First-principles data

We ran RPA@r2SCAN on ZrGe2 [P6/mmm] and found that its energy relative to the P6222 structure is 451.5 meV/atom.